AMSET without the carriers' screening of phonons (r²SCAN's bands fitted to HSE06's, with spin-orbit coupling) run on Sc2GeI2 [R-3m, #166] finished: AMSET hole drift mobility at T = 900 K = 16 cm2/V·s, p-type PF_max (AMSET, 900 K) = 10.2 μW/(cm K²), S (AMSET, p = 10¹⁹ cm⁻³, T = 900 K) = -65 μV/K, peak p-type ZT at 900 K with an assumed lattice thermal conductivity = 0.39, AMSET hole mobility along the second-best axis at 900 K = 23 cm2/V·s, polar optical phonon scattering rate of holes in the pure crystal at 900 K = 150.5 per ps
AMSET without the carriers' screening of phonons (r²SCAN's bands fitted to HSE06's, with spin-orbit coupling) run on Tl2Cu2HfS4 [C2/m, #12] finished: AMSET hole drift mobility at T = 900 K = 2 cm2/V·s, p-type PF_max (AMSET, 900 K) = 7.0 μW/(cm K²), S (AMSET, p = 10¹⁹ cm⁻³, T = 900 K) = 505 μV/K, peak p-type ZT at 900 K with an assumed lattice thermal conductivity = 0.42, AMSET hole mobility along the second-best axis at 900 K = 2 cm2/V·s, polar optical phonon scattering rate of holes in the pure crystal at 900 K = 610.2 per ps
AMSET without the carriers' screening of phonons (r²SCAN's bands fitted to HSE06's, with spin-orbit coupling) run on guanajuatite (Bi2Se3) finished: AMSET hole drift mobility at T = 900 K = 2 cm2/V·s, p-type PF_max (AMSET, 900 K) = 6.6 μW/(cm K²), S (AMSET, p = 10¹⁹ cm⁻³, T = 900 K) = 533 μV/K, peak p-type ZT at 900 K with an assumed lattice thermal conductivity = 0.48, AMSET hole mobility along the second-best axis at 900 K = 2 cm2/V·s, polar optical phonon scattering rate of holes in the pure crystal at 900 K = 468.5 per ps
AMSET without the carriers' screening of phonons (r²SCAN's bands fitted to HSE06's, with spin-orbit coupling) run on BaSnS3 [Pnma, #62] finished: AMSET hole drift mobility at T = 900 K = 2 cm2/V·s, p-type PF_max (AMSET, 900 K) = 5.1 μW/(cm K²), S (AMSET, p = 10¹⁹ cm⁻³, T = 900 K) = 520 μV/K, peak p-type ZT at 900 K with an assumed lattice thermal conductivity = 0.38, AMSET hole mobility along the second-best axis at 900 K = 2 cm2/V·s, polar optical phonon scattering rate of holes in the pure crystal at 900 K = 644.9 per ps
AMSET without the carriers' screening of phonons (r²SCAN's bands fitted to HSE06's, with spin-orbit coupling) run on AgZn2AlTe4 [I-42m] finished: AMSET hole drift mobility at T = 900 K = 22 cm2/V·s, p-type PF_max (AMSET, 900 K) = 17.9 μW/(cm K²), S (AMSET, p = 10¹⁹ cm⁻³, T = 900 K) = 427 μV/K, peak p-type ZT at 900 K with an assumed lattice thermal conductivity = 0.95, AMSET hole mobility along the second-best axis at 900 K = 21 cm2/V·s, polar optical phonon scattering rate of holes in the pure crystal at 900 K = 121.6 per ps
AMSET without the carriers' screening of phonons (r²SCAN's bands fitted to HSE06's, with spin-orbit coupling) run on GaAl4Sb5 [I-4, #82], temperature: 900, bands: hse06, carriers: holes, doping: 19 finished: AMSET hole drift mobility at T = 900 K = 108 cm2/V·s, AMSET hole mobility along the second-best axis at 900 K = 111 cm2/V·s, POP share of the total hole scattering rate at 900 K (pure crystal) = 80 %, polar optical phonon scattering rate of holes in the pure crystal at 900 K = 31.1 per ps, μp from AMSET at 900 K and 10¹⁹ holes/cm³ = 77 cm2/V·s, AMSET-predicted p-type electrical conductivity at a carrier density of 10¹⁹ cm⁻³ and T = 900 K = 124 S/cm
AMSET without the carriers' screening of phonons (r²SCAN's bands fitted to HSE06's, with spin-orbit coupling) run on Ba3GaN3 [P63/m] finished: AMSET hole drift mobility at T = 900 K = 2 cm2/V·s, p-type PF_max (AMSET, 900 K) = 6.7 μW/(cm K²), S (AMSET, p = 10¹⁹ cm⁻³, T = 900 K) = 540 μV/K, peak p-type ZT at 900 K with an assumed lattice thermal conductivity = 0.48, AMSET hole mobility along the second-best axis at 900 K = 0.0 cm2/V·s, polar optical phonon scattering rate of holes in the pure crystal at 900 K = 474.9 per ps
AMSET without the carriers' screening of phonons (r²SCAN's bands fitted to HSE06's, with spin-orbit coupling) run on tetragonal PbTiO3 [P4mm] finished: AMSET hole drift mobility at T = 900 K = 6 cm2/V·s, p-type PF_max (AMSET, 900 K) = 6.1 μW/(cm K²), S (AMSET, p = 10¹⁹ cm⁻³, T = 900 K) = 412 μV/K, peak p-type ZT at 900 K with an assumed lattice thermal conductivity = 0.39, AMSET hole mobility along the second-best axis at 900 K = 8 cm2/V·s, polar optical phonon scattering rate of holes in the pure crystal at 900 K = 428.9 per ps
AMSET without the carriers' screening of phonons (r²SCAN's bands fitted to HSE06's, with spin-orbit coupling) run on BeZnSn2As4 [I-4, #82] finished: AMSET hole drift mobility at T = 900 K = 85 cm2/V·s, p-type PF_max (AMSET, 900 K) = 58.3 μW/(cm K²), S (AMSET, p = 10¹⁹ cm⁻³, T = 900 K) = 415 μV/K, peak p-type ZT at 900 K with an assumed lattice thermal conductivity = 1.75, AMSET hole mobility along the second-best axis at 900 K = 87 cm2/V·s, polar optical phonon scattering rate of holes in the pure crystal at 900 K = 40.8 per ps
AMSET without the carriers' screening of phonons (r²SCAN's bands fitted to HSE06's, with spin-orbit coupling) run on Ba3Sn2 [P4_32_12, #96] finished: AMSET hole drift mobility at T = 900 K = 2 cm2/V·s, p-type PF_max (AMSET, 900 K) = 5.2 μW/(cm K²), S (AMSET, p = 10¹⁹ cm⁻³, T = 900 K) = 102 μV/K, peak p-type ZT at 900 K with an assumed lattice thermal conductivity = 0.42, AMSET hole mobility along the second-best axis at 900 K = 2 cm2/V·s, polar optical phonon scattering rate of holes in the pure crystal at 900 K = 186.8 per ps
AMSET without the carriers' screening of phonons (r²SCAN's bands fitted to HSE06's, with spin-orbit coupling) run on Sr2PBr [R-3m] finished: AMSET hole drift mobility at T = 900 K = 0.0 cm2/V·s, p-type PF_max (AMSET, 900 K) = 4.2 μW/(cm K²), S (AMSET, p = 10¹⁹ cm⁻³, T = 900 K) = 680 μV/K, peak p-type ZT at 900 K with an assumed lattice thermal conductivity = 0.36, AMSET hole mobility along the second-best axis at 900 K = 0.0 cm2/V·s, polar optical phonon scattering rate of holes in the pure crystal at 900 K = 1269.1 per ps
AMSET without the carriers' screening of phonons (r²SCAN's bands fitted to HSE06's, with spin-orbit coupling) run on BeSnP2 [I-42d, #122] finished: AMSET hole drift mobility at T = 900 K = 59 cm2/V·s, p-type PF_max (AMSET, 900 K) = 61.1 μW/(cm K²), S (AMSET, p = 10¹⁹ cm⁻³, T = 900 K) = 454 μV/K, peak p-type ZT at 900 K with an assumed lattice thermal conductivity = 1.82, AMSET hole mobility along the second-best axis at 900 K = 60 cm2/V·s, polar optical phonon scattering rate of holes in the pure crystal at 900 K = 58.6 per ps
AMSET without the carriers' screening of phonons (r²SCAN's bands fitted to HSE06's, with spin-orbit coupling) run on Ca4PdO6 [R-3c, #167] finished: AMSET hole drift mobility at T = 900 K = 0.0 cm2/V·s, p-type PF_max (AMSET, 900 K) = 1.5 μW/(cm K²), S (AMSET, p = 10¹⁹ cm⁻³, T = 900 K) = 647 μV/K, peak p-type ZT at 900 K with an assumed lattice thermal conductivity = 0.13, AMSET hole mobility along the second-best axis at 900 K = 0.0 cm2/V·s, polar optical phonon scattering rate of holes in the pure crystal at 900 K = 1104.2 per ps
AMSET without the carriers' screening of phonons (r²SCAN's bands fitted to HSE06's, with spin-orbit coupling) run on Rb4CdCl6 [R-3c, #167] finished: AMSET hole drift mobility at T = 900 K = 0.0 cm2/V·s, p-type PF_max (AMSET, 900 K) = 0.2 μW/(cm K²), S (AMSET, p = 10¹⁹ cm⁻³, T = 900 K) = 644 μV/K, peak p-type ZT at 900 K with an assumed lattice thermal conductivity = 0.02, AMSET hole mobility along the second-best axis at 900 K = 0.0 cm2/V·s, polar optical phonon scattering rate of holes in the pure crystal at 900 K = 3439.5 per ps
AMSET without the carriers' screening of phonons (r²SCAN's bands fitted to HSE06's, with spin-orbit coupling) run on YWB4 [Pbam] finished: AMSET hole drift mobility at T = 900 K = 73 cm2/V·s, p-type PF_max (AMSET, 900 K) = 70.9 μW/(cm K²), S (AMSET, p = 10¹⁹ cm⁻³, T = 900 K) = 50 μV/K, peak p-type ZT at 900 K with an assumed lattice thermal conductivity = 1.63, AMSET hole mobility along the second-best axis at 900 K = 31 cm2/V·s, polar optical phonon scattering rate of holes in the pure crystal at 900 K = 30.5 per ps
AMSET without the carriers' screening of phonons (r²SCAN's bands fitted to HSE06's, without spin-orbit coupling) run on Ba3BiBO3 [P63/mmc], temperature: 900, bands: hse06, carriers: holes, doping: 19 finished: AMSET hole drift mobility at T = 900 K = 1 cm2/V·s, AMSET hole mobility along the second-best axis at 900 K = 0.0 cm2/V·s, POP share of the total hole scattering rate at 900 K (pure crystal) = 96 %, polar optical phonon scattering rate of holes in the pure crystal at 900 K = 891.3 per ps, μp from AMSET at 900 K and 10¹⁹ holes/cm³ = 1 cm2/V·s, AMSET-predicted p-type electrical conductivity at a carrier density of 10¹⁹ cm⁻³ and T = 900 K = 2 S/cm